DFT results

According to HSE, a (001) slab of NbRh (thickness of about 11 Å, with substitution of the outermost Nb by Zr) has a density of electronic states g(E) within roughly 0.2 eV on either side of the Fermi level of 0.650 states/eV per atom.
At the r2SCAN+D3(BJ) level, Sc4CN(010) surface (C2/m, No. 12) (d_slab = 9.7 Å) shows a specific surface energy of 2.21 J/m^2.
At the r²SCAN level, the Co(Rh) defect in Ba3CaRh2O9 (P-3m1, No. 164) (1 of 4 replaced) (remark: doubtful: the cell isn't fully relaxed) shows a density of electronic states g(E) within roughly 0.4 eV on either side of the Fermi level of 0.308 states/eV per atom, a spin polarization P close to the Fermi level of -85.24 %, a total spin moment per cell of 8 Bohr magnetons and a largest on-site spin moment of 1.146 Bohr magnetons.
According to rVV10, NbCrS5 (P2_1/m, No. 11) has an atomic volume of 19.2 Å^3/atom.
According to r2SCAN+SOC, Lu2AlGaC2 (Pm, No. 6) has a density of electronic states g(E) within roughly 0.4 eV on either side of the Fermi level of 0.108 states/eV per atom.
At the r²SCAN level, ZrNi2Cu3 (Cmmm) shows a computed energy gap of 0.00 eV.
At the WC level, FePt3Cu2 (Cmmm, No. 65) shows a density of electronic states g(E) within roughly 0.4 eV on either side of the Fermi level of 0.710 states/eV per atom, a spin polarization P close to the Fermi level of -26.39 % and a largest on-site spin moment of 2.997 Bohr magnetons.
According to GGA-PBEsol, Mn2FeNi (I-4m2, No. 119) (remark: doubtful) has a net magnetization of 0.50 μB per atom.